Computed values

We ran r²SCAN on In2AlP2Sb (I-4m2, #119) and found that its lowest zone-center optical phonon frequency (negative if imaginary) is 48.28 cm-1.
When Co2PAs2Cl (P21) is calculated with SevenNet-0 (machine-learned potential), the lowest zone-center optical phonon frequency (negative if imaginary) is 81.73 cm-1.
We ran GGA-PBEsol on ordered SnS0.5Te0.5 (P4/mmm, #123) (at 1 GPa) and found that its lowest zone-center optical phonon frequency (negative if imaginary) is -94.80 cm-1.
When rock salt VC (-1% biaxial strain in the (001) plane) is calculated with PET-OMat-S (machine-learned potential), the lowest zone-center optical phonon frequency (negative if imaginary) is 559.8 cm-1.
We ran MACE-MPA-0 (machine-learned potential) on OsCoNiSi6 (Imm2, #44) and found that its lowest zone-center optical phonon frequency (negative if imaginary) is 76.44 cm-1.
When GdAgOSe (I4_1md, #109) is calculated with SevenNet-l3i5 (machine-learned potential), the lowest zone-center optical phonon frequency (negative if imaginary) is -178.2 cm-1.
We ran PET-OMat-S (machine-learned potential) on ZrNbSi2 (Pmmm, #47) and found that its lowest zone-center optical phonon frequency (negative if imaginary) is -107.8 cm-1.
When TiW (Cmme) is calculated with MACE-MPA-0 (machine-learned potential), the lowest zone-center optical phonon frequency (negative if imaginary) is 41.84 cm-1.
We ran SevenNet-l3i5 (machine-learned potential) on a sheet of TiSTe (+1% biaxial strain in its plane) and found that its lowest zone-center optical phonon frequency (negative if imaginary) is 91.38 cm-1.
When romarchite (SnO) (-1.6% biaxial strain in the (001) plane) is calculated with revPBE+D3(BJ), the lowest zone-center optical phonon frequency (negative if imaginary) is 108.2 cm-1.
When SrPtSb (P-6m2, #187) (on the lattice of BaPtSb) is calculated with PET-MAD-S 1.6 (machine-learned potential), the lowest zone-center optical phonon frequency (negative if imaginary) is 48.35 cm-1.
When CdHgSTe (P3m1, #156) (-1.5% biaxial strain in the (0001) plane) is calculated with GGA-PBEsol, the lowest zone-center optical phonon frequency (negative if imaginary) is 19.28 cm-1.